DFT results

We ran SOGGA on Au substituting for Pt in VPtAl2 in P4/mmm (1 in 8) (remark: doubtful: the average over energy may be far from the value at the Fermi level itself, and can even change the other way) and found that its density of states within about 0.4 eV of the Fermi level is 0.757 states/eV per atom.
We ran DFT (PBEsol) on the (0 0 1) Nb<sub>8</sub>Fe surface in No. 69 (slab thickness = 13.6 Å) and found that its work function is 4.65 eV.